PbCuScTe3 (Cmcm) by r²SCAN+rVV10 → rigidity modulus 15 GPa, modulus of elasticity 41 GPa
Ba(O<sub>2</sub>)<sub>3</sub> (No. 15) by r²SCAN → rigidity modulus 9 GPa, modulus of elasticity 25 GPa
SrGe<sub>2</sub>S<sub>2</sub> (No. 164) by r²SCAN+rVV10 → rigidity modulus 26 GPa, modulus of elasticity 66 GPa
Ga<sub>3</sub>P<sub>2</sub>Se (No. 164) by r²SCAN+rVV10 → rigidity modulus 30 GPa, modulus of elasticity 76 GPa